With r2SCAN shifted to the HSE06 gap, we obtain for KPbB₅O₉ (P2₁/c, no. 14) an onset of direct absorption at 1 per μm of 6.02 eV, a calculated onset above band gap of 0.06 eV, an onset of direct absorption at 10 per μm of 6.29 eV, a direct absorption at 589 nm of 0.00 per μm and an efficiency of an ideal solar cell 0.5 μm thick by direct absorption of 0.0 %.

With r2SCAN shifted to the HSE06 gap, we obtain for Bi₃HfNbO₉ (bismuth hafnium niobium oxide) (P2₁, no. 4) an onset of direct absorption at 1 per μm of 4.33 eV, a calculated onset above band gap of 0.20 eV, an onset of direct absorption at 10 per μm of 4.82 eV, a direct absorption at 589 nm of 0.00 per μm and an efficiency of an ideal solar cell 0.5 μm thick by direct absorption of 0.0 %.

With r2SCAN shifted to the HSE06 gap, we obtain for BaBi2Ta2O9 (Cmc21) an onset of direct absorption at 1 per μm of 4.72 eV, a calculated onset above band gap of 0.97 eV, an onset of direct absorption at 10 per μm of 5.10 eV, a direct absorption at 589 nm of 0.00 per μm and an efficiency of an ideal solar cell 0.5 μm thick by direct absorption of 0.0 %.

Calculations on SrGeN2 (C2/c) with r2SCAN shifted to the HSE06 gap yield an onset of direct absorption at 1 per μm of 3.98 eV, a calculated onset above band gap of 0.34 eV, an onset of direct absorption at 10 per μm of 4.71 eV, a direct absorption at 589 nm of 0.00 per μm and an efficiency of an ideal solar cell 0.5 μm thick by direct absorption of 0.1 %.

Calculations on Na2BeS2 (Ibam) with r2SCAN shifted to the HSE06 gap yield an onset of direct absorption at 1 per μm of 4.83 eV, a calculated onset above band gap of 0.20 eV, an onset of direct absorption at 10 per μm of 5.30 eV, a direct absorption at 589 nm of 0.00 per μm and an efficiency of an ideal solar cell 0.5 μm thick by direct absorption of 0.0 %.

With r2SCAN shifted to the HSE06 gap, we obtain for Ca(HF₂)₂ (Fddd, no. 70) an onset of direct absorption at 1 per μm of 10.46 eV, a calculated onset above band gap of 0.31 eV, an onset of direct absorption at 10 per μm of 10.97 eV, a direct absorption at 589 nm of 0.00 per μm and an efficiency of an ideal solar cell 0.5 μm thick by direct absorption of 0.0 %.

Calculations on Ni(O₂)₂F₂ (Pca2₁, no. 29) with r2SCAN+rVV10 shifted to the HSE06 gap yield an onset of direct absorption at 1 per μm of 3.17 eV, a calculated onset above band gap of 0.05 eV, an onset of direct absorption at 10 per μm of 3.20 eV, a direct absorption at 589 nm of 0.00 per μm and an efficiency of an ideal solar cell 0.5 μm thick by direct absorption of 2.9 %.

Calculations on ZnP₄O₁₁ (P1̄, no. 2) with r2SCAN shifted to the HSE06 gap yield an onset of direct absorption at 1 per μm of 7.87 eV, a calculated onset above band gap of 0.97 eV, an onset of direct absorption at 10 per μm of 8.94 eV, a direct absorption at 589 nm of 0.00 per μm and an efficiency of an ideal solar cell 0.5 μm thick by direct absorption of 0.0 %.